{"compound": "LaInS2", "space_group": "R-3m", "method": "optB88-vdW", "energy of formation [eV/atom]": -1.66}
{"compound": "Cs2ZnCl2F3", "space_group": "Cmmm", "method": "DFT-PBEsol", "volume [Å³/atom]": 22.1}
{"compound": "BiAlF6", "space_group": "R-3", "system": "at 8 GPa", "method": "DFT-HSE06", "volume [Å³/atom]": 12.0}
{"compound": "GaSiSb", "space_group": "P-3m1, trigonal", "method": "DFT (LDA)", "volume [Å³/atom]": 24.9}
{"compound": "Ba3SnO4", "space_group": "I4/mmm, tetragonal", "method": "DFT-PBEsol", "energy of formation [eV/atom]": -2.08}
{"compound": "PtNiGe2Si2", "space_group": "R-3m, rhombohedral", "system": "+2.4% [0001] uniaxial strain, lateral dimensions fixed", "method": "r²SCAN+SOC", "density of states within about 0.2 eV of the Fermi level [states/eV per atom]": 0.328}
{"compound": "LaScGe2O7", "space_group": "C2, monoclinic", "method": "SCAN", "remark": "doubtful: it includes the strain energy of another functional's geometry", "energy of formation [eV/atom]": -2.84}
{"compound": "SrSiSn3", "space_group": "Fmm2, orthorhombic", "method": "rev-vdW-DF2", "energy of formation [eV/atom]": -0.13}